{"formula": "amorphous In-Ga-Zn-O (In:Ga:Zn = 4:2:3)", "case": "O atom (neighbours Ga at 1.88 Å (which has 5 O), In at 2.08 Å (6 O), In at 2.22 Å (6 O)), quenched structure 5, no defects, broadening of 1 eV, energy axis shifted so the ZnO peak matches experiment", "xc": "LAK with a full core hole on r²SCAN geometries", "remark": "not checked against measurements; a learned potential made the glass", "peak cross-section of the O K-edge absorption (1st of 3 peaks) [Mb]": 0.79, "peak cross-section of the O K-edge absorption (2nd of 3 peaks) [Mb]": 1.05, "peak cross-section of the O K-edge absorption (3rd of 3 peaks) [Mb]": 0.42}
{"formula": "amorphous In-Zn mixed oxide with a molar In-to-Zn ratio of 1:2", "case": "O atom (neighbours Zn at 1.83 Å (which has 3 O), Zn at 2.07 Å (4 O), Zn at 2.08 Å (4 O), Zn at 2.09 Å (4 O); 2.38 Å from the defect) at an O vacancy (charge +2; the missing O was bonded to 1 In and 3 Zn; nearest metals Zn at 2.1 Å, Zn at 2.3 Å, In at 2.6 Å, Zn at 2.9 Å and Zn at 2.9 Å), broadened by 1 eV, energy scale aligned to the experimental peak of ZnO", "xc": "r²SCAN with a full core hole", "remark": "not checked against measurements; a learned potential made the glass", "peak cross-section of the O K-edge absorption (1st of 3 peaks) [Mb]": 0.95, "peak cross-section of the O K-edge absorption (2nd of 3 peaks) [Mb]": 0.72, "peak cross-section of the O K-edge absorption (3rd of 3 peaks) [Mb]": 0.54}
{"formula": "amorphous In-Ga-Zn oxide (In:Ga:Zn = 1:3:2)", "case": "O atom (neighbours Ga at 1.85 Å (which has 4 O), Zn at 1.93 Å (4 O), In at 2.12 Å (4 O); 2.63 Å from the defect) at an O vacancy (charge +2; the missing O was bonded to 2 Ga; nearest metals Ga at 1.6 Å, Ga at 2.7 Å, Zn at 2.8 Å, Ga at 3.1 Å and In at 3.5 Å), 1 eV broadening, energy scale calibrated to ZnO's measured peak", "xc": "LAK with a full core hole on r²SCAN geometries", "remark": "not checked against measurements; a learned potential made the glass; includes a lasting rearrangement of the glass", "peak cross-section of the O K-edge absorption (1st of 3 peaks) [Mb]": 1.02, "peak cross-section of the O K-edge absorption (2nd of 3 peaks) [Mb]": 0.76, "peak cross-section of the O K-edge absorption (3rd of 3 peaks) [Mb]": 0.46}
{"formula": "amorphous Ga-Zn oxide (Ga:Zn = 1:5)", "case": "O atom (neighbours Zn at 1.91 Å (which has 4 O), Zn at 1.95 Å (4 O), Zn at 2.00 Å (4 O), Ga at 2.08 Å (5 O)), defect-free, quenched sample 1, 1 eV broadening, energy scale calibrated to ZnO's measured peak", "xc": "LAK with a full core hole on r²SCAN geometries", "remark": "not checked against measurements; a learned potential made the glass", "peak cross-section of the O K-edge absorption (1st of 2 peaks) [Mb]": 1.08, "peak cross-section of the O K-edge absorption (2nd of 2 peaks) [Mb]": 0.87}
{"formula": "amorphous In-Ga mixed oxide with a molar In-to-Ga ratio of 1:1", "case": "O atom (neighbours Ga at 1.82 Å (which has 4 O), Ga at 2.08 Å (4 O), In at 2.15 Å (6 O), In at 2.27 Å (6 O); 2.36 Å from the defect) at an O vacancy (charge 0; the missing O was bonded to 1 In and 2 Ga; nearest metals In at 1.5 Å, Ga at 1.8 Å, Ga at 2.5 Å, Ga at 3.0 Å and Ga at 3.6 Å), broadened by 1 eV, energy scale aligned to the experimental peak of ZnO", "xc": "r²SCAN with a full core hole", "remark": "not checked against measurements; a learned potential made the glass", "peak cross-section of the O K-edge absorption (1st of 3 peaks) [Mb]": 1.21, "peak cross-section of the O K-edge absorption (2nd of 3 peaks) [Mb]": 0.58, "peak cross-section of the O K-edge absorption (3rd of 3 peaks) [Mb]": 0.47}
{"formula": "low-density non-crystalline InGaZnO4 (mass density 5.24 g/cm³)", "case": "O atom (neighbours Ga at 1.93 Å (which has 5 O), Ga at 1.97 Å (4 O), Zn at 2.05 Å (5 O), In at 2.19 Å (5 O)), quenched structure 1, no defects, broadening of 1 eV, energy axis shifted so the ZnO peak matches experiment", "xc": "LAK with a full core hole on r²SCAN geometries", "remark": "not checked against measurements; a learned potential made the glass", "peak cross-section of the O K-edge absorption (1st of 2 peaks) [Mb]": 0.95, "peak cross-section of the O K-edge absorption (2nd of 2 peaks) [Mb]": 1.44}
{"formula": "amorphous In-Ga-Zn oxide (In:Ga:Zn = 1:1:2)", "case": "mean spectrum of 64 random O atoms, defect-free, 1 eV broadening, energy scale calibrated to ZnO's measured peak", "xc": "LAK with a full core hole on r²SCAN geometries", "remark": "not checked against measurements; a learned potential made the glass", "peak cross-section of the O K-edge absorption (the only peak) [Mb]": 0.92}
{"formula": "amorphous In-Zn oxide (In:Zn = 5:1)", "case": "O atom (neighbours In at 2.17 Å (which has 5 O), In at 2.19 Å (6 O), In at 2.26 Å (5 O), In at 2.28 Å (5 O)), defect-free, quenched sample 1, 1 eV broadening, energy scale calibrated to ZnO's measured peak", "xc": "r²SCAN with half a core hole", "remark": "not checked against measurements; a learned potential made the glass", "peak cross-section of the O K-edge absorption (1st of 3 peaks) [Mb]": 1.24, "peak cross-section of the O K-edge absorption (2nd of 3 peaks) [Mb]": 0.72, "peak cross-section of the O K-edge absorption (3rd of 3 peaks) [Mb]": 0.99}